An O atom (neighbours Ga at 1.88 Å (which has 4 O), Ga at 1.92 Å (3 O), Zn at 1.98 Å (4 O), Zn at 2.19 Å (4 O); 2.12 Å from the defect) at an O vacancy (charge 0; the missing O was bonded to 1 In, 1 Ga and 1 Zn; nearest metals Ga at 1.5 Å, Zn at 1.8 Å, In at 1.8 Å, In at 3.4 Å and Zn at 3.4 Å) in amorphous InGaZnO₄ cooled from the melt at 3 K/ps (spectrum broadened by 1 eV, photon energies calibrated using the experimental ZnO peak) was studied in r2SCAN with half a core hole (remark: such values missed their lab check; a learned potential made the glass), where its O K-edge XANES onset energy at σ = 0.25 Mb equals 532.07 eV, its intensity-weighted mean energy of the O K-edge absorption (528–548 eV) equals 538.87 eV, its O K-edge XANES peak energy (peak 1 of 2) equals 537.6 eV and its absorption peak position E_peak at the O K edge (peak 2 of 2) equals 539.9 eV.